Simulation summary

Task: estimate the PBEsol+U result for a 2D sheet of CrSBr.
Answer: net spin moment 1.00 μB/atom

Q: What does HSE06@PBE give for AlGaInP$_{3}$ [P3m1, No. 156] (-2% (0001) biaxial strain)?
A: The calculated smallest direct gap is 2.086 eV.

Task: estimate the CHGNet 0.3.0 (machine-learned potential) result for CdZnW2O8 [P2].
Answer: G$_{Hill}$ 25.96 GPa, Young's modulus (Voigt–Reuss–Hill average) 72.19 GPa, ν$_{H}$ 0.391, v$_{L}$ (polycrystal) 4.394 km s⁻¹, S-wave velocity of the polycrystalline material 1.862 km s⁻¹ and Θ$_{D}$ (elastic) 270.4 K

Task: estimate the PBEsol result for NbTaNa$_{2}$O$_{6}$ [R3, No. 146].
Answer: cell parameter a 5.334 Å, length of lattice vector c 15.65 Å, density 5.373 g/cm^3, average nearest-neighbour interatomic distance 1.999 Å, smallest first-neighbour distance of tantalum 1.914 Å and maximum distance from Ta to its first-shell neighbors 2.094 Å

Q: What does PBE+D3(BJ) give for AlPN$_{2}$ [P-6m2, No. 187] (at the lattice parameters of AlBN$_{2}$)?
A: The average nearest-neighbour interatomic distance is 1.656 Å and the mean bond length between the P site and its 3 nearest neighbours is 1.656 Å.

Q: What does HSE06@PBE give for AgNaO [I4/mmm, No. 139] (under uniaxial strain of +2% in the [001] direction)?
A: The calculated band-gap energy is 2.37 eV.

Task: estimate the PBE0@PBE result for α-quartz SiO2 [P3121] (+2% uniaxial strain along [0001]).
Answer: calculated band-gap energy 8.39 eV
Experiment gives unstrained SiO2 (hexagonal, P3121) a band gap of 8.9 eV (direct).

Task: estimate the r2SCAN result for Al$_{2}$Cu$_{5}$Pt [R-3m, No. 166] (at 2 GPa).
Answer: relative volume change -1.159 %

Task: estimate the vdW-DF-C09 result for SnSi3 [P3m1].
Answer: frequency of the lowest Γ-point optical mode (negative values denote imaginary frequencies) 60.76 cm^-1

Q: What does PBE give for In$_{4}$Te$_{3}$S [Cmmm, No. 65] (+0.8% (001) biaxial strain)?
A: The calculated smallest direct gap is 0.194 eV.

Task: estimate the PBE result for InGa2AlO6 [R3] (remark: doubtful: it includes the strain energy of another functional's geometry).
Answer: E$_{form}$ -2.01 eV per atom

Q: What does PBE give for ZnMgS$_{2}$ [R-3m, No. 166]?
A: The G$_{Hill}$ is 38.79 GPa, the Young's modulus (Voigt–Reuss–Hill average) is 100.3 GPa, the second-order elastic constant C$_{11}$ is 143.0 GPa, the second-order elastic constant C$_{12}$ is 55.00 GPa and the second-order elastic constant C$_{13}$ is 44.50 GPa.